First-principles data

| compound | space group | system | functional | remark | result |
|---|---|---|---|---|---|
| Pd2Si | P-62m | Pt on Pd's site, the lowest of the inequivalent sites | optB86b-vdW on r²SCAN geometries | not checked against measurements | dissolution energy of Pt with elemental bulk Pt and Pd as reference states -0.08 eV |
| W2C | P-31m | scandium substituting for tungsten (ScW) | PBEsol on r²SCAN geometries | not checked against measurements | dissolution energy of Sc with elemental bulk Sc and W as reference states -1.46 eV |
| NiSi2 | Fm-3m | lithium substituting for silicon (LiSi) | optB86b-vdW on r²SCAN geometries | not checked against measurements; may not be converged with the cell's size | dissolution energy of Li with elemental bulk Li and Si as reference states -0.91 eV |
| an extra Ti atom in amorphous HfSiO4 | - | charge +4, Fermi level at mid-gap, mean over cells' lowest sites | PBEsol on r²SCAN geometries | not checked against measurements; a learned potential made the glass | dissolution energy relative to bulk Ti -1.15 eV; solution energy with a gas-phase Ti atom as reference -6.97 eV |